Q: What does r2SCAN+rVV10 give for a neutral Ga atom on Si's site in clean Si(001)-2×1, strained by +3.0% in its plane (2.51 nm² cell) (remark: a bare dimer is flat rather than buckled in some state; a structure isn't fully relaxed; on this stretched face a flat dimer may be lower; the reference has a trapped carrier, so it depends on that one's depth)?
A: The average Ga–host bond length in the topmost atomic layer is 2.40 Å, the mean Ga–host bond length in the third atomic layer (between the dimer rows) is 2.43 Å, the mean Ga–host bond length at a layer-4 site between the dimer rows is 2.43 Å and the average Ga bond length to host neighbours, layer 9 is 2.41 Å.